[PBEsol] silicon dioxide (P2₁, no. 4), neutral O vacancy defect (site 1 of 4), 36 atoms per supercell: calculated width of the largest electronic gap close to EF = 5.370 eV, calculated energy gap between occupied and unoccupied states = 5.370 eV [lab value: undoped SiO2 (amorphous, fused silica): band gap 9.0 eV (298 K)]
[MACE-MPA-0 (machine-learned potential)] indium(III) nitride (110) surface (F4̄3m, no. 216), thickness t = 8.9 Å: surface energy per unit area = 1.29 J/m2
[PBEsol] Hf₂ZrC₂N (C2/m, no. 12): DOS within ~0.4 eV of EF = 0.207 states/eV per atom, ΔE_mix vs. C2/m Hf₂ZrN₃ and C2/m Hf₂ZrC₃ = -54.20 meV atom⁻¹
[PBE] tetragonal strontium dicarbide (I4/mmm, no. 139), neutral C vacancy defect, 48-atom supercell, C-rich conditions (remark: doubtful): E_f = 3.31 eV
[RPBE] LaNi₂Si₂, (100) slab, thickness ≈ 8 Å, indices referred to the ordered cell (remark: doubtful): DOS within ~0.2 eV of EF = 0.699 states/eV per atom
[PBE+D3(BJ)] CaMg₂Sb₂ (0001) surface (P3̄m1, no. 164), thickness t = 22.4 Å (remark: doubtful: it includes the strain energy of another functional's geometry): surface energy per unit area = 0.75 J/m2
[PBEsol] AuAlTe₂ (P3m1, no. 156): lowest zone-center optical phonon frequency (negative if imaginary) = 23.76 1/cm
[PBEsol] YIn₂Cu₃O₆ (010) surface (C2/m, no. 12), thickness t = 10.1 Å: surface energy per unit area = 0.86 J/m2
[PET-OMat-S (machine-learned potential)] SrRu₂As₂ (100) surface (I4/mmm, no. 139), thickness t = 6.2 Å: surface energy per unit area = 1.28 J/m2
[PBE] ordered Hf₀.₅Zr₀.₅Se₃ (Pm, no. 6), two-dimensional structure, 2 monolayers: calculated band gap Eg = 0.00 eV
[vdW-DF] Fe₂PtPd (110) surface (Pmmm, no. 47), thickness t = 6.5 Å: workfunction = 4.85 eV
[PBEsol] ordered Hf₀.₅Zr₀.₅O₂ (010) surface (P2₁/m, no. 11), thickness t = 7.1 Å: surface energy per unit area = 1.16 J/m2
[PBEsol] cesium triiodide (010) surface (Pnma, no. 62), thickness t = 13.6 Å: E_vac − E_CBM = 3.83 eV
[PBE+D3(BJ)] ordered GaTe₀.₅Se₀.₅ (R3m, no. 160), two-dimensional structure, number of layers: 1 (remark: doubtful): E_vac − E_CBM = 3.81 eV
[LDA] NiBr2, sheet: E_vac − E_CBM = 5.50 eV
[PBE] BaHfCCl (R3m, no. 160), neutral Cl antisite on the C site, 28 atoms per supercell: average displacement of first-nearest-neighbor atoms away from the defect site = 0.360 Å, maximum host-atom displacement = 0.360 Å